When a Si dangling bond (backed by three Si, a model of the Pb1 centre) near the interface of interface model 2 of SiO₂ on Si(001) (1.1 Å into the Si from interface 2, total charge +1, reaction: Si-H + H on an anion → bare Si + H2) is calculated with HISS + transition-state theory with a kT/h prefactor (remark: one path at one site in one model; the H2 is bound to the site; the same calculation in HSE06 missed its lab check), the log10 kf (kf in s⁻¹, ZPE-corrected) at 125 °C is 5.3, the log10 kf (kf in s⁻¹, ZPE-corrected) at 400 °C is 8.7, the log10(k_rev/s⁻¹) with zero-point energy correction at 125 °C is 8.0 and the log10(k_rev/s⁻¹) with zero-point energy correction at 400 °C is 10.2.
We ran r2SCAN+rVV10 + transition-state theory with a kT/h prefactor on a near-interfacial As-centered dangling bond (back-bond atoms: 2 Ga) in Al₂O₃-covered, As-terminated GaAs(001) (0.7 Å into the GaAs from interface 1, the upper As-terminated (001) face of GaAs against Al2O3, total charge 0, reaction: among the atoms of As• + H2O, a step that breaks O-H and forms As-H and Al-O) (remark: one path at one site in one model; a more direct path may be much lower; the reactants have a lower arrangement; not checked against measurements) and found that its log10 kf (kf in s⁻¹, ZPE-corrected) at 125 °C is 10.4 and its log10 kf (kf in s⁻¹, ZPE-corrected) at 400 °C is 11.6.